Computed values

At the DD-r2SCAN level, an interstitial H atom neighboring a Ba-on-Hf substitution in monoclinic HfO2 in P2_1/c (total magnetization (μB): 1 for q = -2, 0 for q = -3) (remark: one charge is never the lowest (negative U); the host also self-traps holes; from an extrapolated curve; such barriers missed their lab check, and real ones can be far lower) shows a classical thermal barrier for hole capture from the 1D configuration-coordinate model, starting charge state -3 of 0.77 eV.

At the r²SCAN level, a Nb-on-Al substitution in α-Al2O3 (total magnetization (μB): 0 for q = +2, 1 for q = +1) (remark: from an extrapolated curve; such barriers missed their lab check, and real ones can be far lower) shows an electron capture barrier Eb (classical, CCD, initial charge state q = +2) of 2.13 eV.

According to HISS, a Ga-site vacancy neighboring an O-on-N substitution in wurtzite GaN (total magnetization (μB): 1 for q = +1, 2 for q = 0) (remark: the spin is unsure; may be a broken-symmetry spin state; the carrier's state changes on the way, so the curve is extrapolated; from an extrapolated curve; such barriers missed their lab check, and real ones can be far lower) has an electron capture barrier Eb (classical, CCD, initial charge state q = +1) of 1.52 eV.

At the HISS level, Ba on Zr's site in monoclinic ZrO2 in P21/c (net spin 1 μB at charge -1 and 0 μB at charge -2) (remark: one charge is never the lowest (negative U); the host also self-traps holes; from an extrapolated curve; such barriers missed their lab check, and real ones can be far lower) shows a classical thermal barrier for hole capture from the 1D configuration-coordinate model, starting charge state -2 of 0.06 eV.